{"compound": "RuYPO", "space_group": "P4/nmm, tetragonal", "system": "+1% biaxial (001) strain at constant perpendicular cell length", "method": "r²SCAN", "average nearest-neighbor distance [angstrom]": 2.288, "shortest Ru–X distance (X in the first shell) [angstrom]": 2.316, "maximum distance from Ru to its first-shell neighbors [angstrom]": 2.316}
{"compound": "Ni3YSi2", "space_group": "P6/mmm, hexagonal", "system": "cell parameters taken from YRh3Si2", "method": "r²SCAN", "average nearest-neighbor distance [angstrom]": 2.539, "average distance from the Ni site to its 4 nearest neighbors [angstrom]": 2.411}
{"compound": "Zn7InN2", "space_group": "P4/mmm", "system": "on the lattice of Mn7InN2", "method": "PBEsol", "average nearest-neighbor distance [angstrom]": 2.021, "mean distance between the Zn site and its first-shell neighbors [angstrom]": 2.224}
{"compound": "aluminum oxychloride", "system": "2D slab", "method": "r²SCAN", "average nearest-neighbor distance [angstrom]": 2.006, "vertical distance between the top and bottom atoms [angstrom]": 4.988, "a [angstrom]": 3.143, "length of lattice vector b [angstrom]": 3.618, "average distance from the Al site to its 6 nearest neighbors [angstrom]": 2.046}
{"compound": "CdMg3O4", "space_group": "R-3m, rhombohedral", "system": "cell parameters taken from Mg3ZnO4", "method": "r²SCAN", "average nearest-neighbor distance [angstrom]": 2.079, "average distance from the Cd site to its 6 nearest neighbors [angstrom]": 2.269}
{"compound": "GaAgLa2", "space_group": "Fm-3m, cubic", "system": "cell parameters taken from La2AgSi", "method": "r²SCAN", "average nearest-neighbor distance [angstrom]": 3.260, "average distance from the Ga site to its 8 nearest neighbors [angstrom]": 3.260}
{"compound": "LaScP2", "space_group": "R-3m", "system": "on the lattice of LaYP2", "method": "r²SCAN", "average nearest-neighbor distance [angstrom]": 2.889, "average distance from the Sc site to its 6 nearest neighbors [angstrom]": 2.836}
{"compound": "Tl3SeO3F3", "space_group": "R3, rhombohedral", "system": "cell parameters taken from Tl3TeO3F3", "method": "r²SCAN", "average nearest-neighbor distance [angstrom]": 2.129, "average distance from the Se site to its 6 nearest neighbors [angstrom]": 1.837}
{"compound": "Ge3Si", "space_group": "P2_1/m, monoclinic", "system": "+2% biaxial (001) strain at constant perpendicular cell length", "method": "r²SCAN", "average nearest-neighbor distance [angstrom]": 2.439, "shortest Si–X distance (X in the first shell) [angstrom]": 2.418, "maximum distance from Si to its first-shell neighbors [angstrom]": 2.465}
{"compound": "Cu3Ni2Co2", "space_group": "Imm2, orthorhombic", "system": "-1.5% uniaxial deformation along [001], cell otherwise fixed", "method": "r²SCAN", "average nearest-neighbor distance [angstrom]": 2.406, "shortest Cu–X distance (X in the first shell) [angstrom]": 2.391, "maximum distance from Cu to its first-shell neighbors [angstrom]": 2.519}
{"compound": "alpha-nickel molybdate", "space_group": "C2/m, monoclinic", "system": "+2.4% biaxial (001) strain at constant perpendicular cell length", "method": "HSE06", "average nearest-neighbor distance [angstrom]": 1.830, "shortest Ni–X distance (X in the first shell) [angstrom]": 2.054, "maximum distance from Ni to its first-shell neighbors [angstrom]": 2.137}
{"compound": "Ga7AsSb6", "space_group": "I-4m2, tetragonal", "system": "cell parameters taken from In7AsSb6", "method": "r²SCAN", "average nearest-neighbor distance [angstrom]": 2.805, "average distance from the Ga site to its 4 nearest neighbors [angstrom]": 2.812}
{"compound": "CdGa4P4S", "space_group": "R3m", "system": "+1.5% biaxial strain in the (10-10) plane, other dimensions held", "method": "HSE06", "average nearest-neighbor distance [angstrom]": 2.388, "shortest Ga–X distance (X in the first shell) [angstrom]": 2.324, "maximum distance from Ga to its first-shell neighbors [angstrom]": 2.408}
{"compound": "Ni9CrSc2", "space_group": "P4/mmm, tetragonal", "system": "+1.5% uniaxial deformation along [001], cell otherwise fixed", "method": "PBEsol", "average nearest-neighbor distance [angstrom]": 2.491, "shortest Ni–X distance (X in the first shell) [angstrom]": 2.443, "maximum distance from Ni to its first-shell neighbors [angstrom]": 2.671}
{"compound": "Ti4Se5S3", "space_group": "Pm, monoclinic", "system": "cell parameters taken from Hf4Se5S3", "method": "r2SCAN+D3(BJ)", "average nearest-neighbor distance [angstrom]": 2.479, "average distance from the Ti site to its 6 nearest neighbors [angstrom]": 2.555}
{"compound": "In3Te4", "space_group": "R-3m, rhombohedral", "system": "+3% uniaxial deformation along [0001], cell otherwise fixed", "method": "r2SCAN+D3(BJ)", "average nearest-neighbor distance [angstrom]": 2.938, "shortest In–X distance (X in the first shell) [angstrom]": 2.868, "maximum distance from In to its first-shell neighbors [angstrom]": 3.225}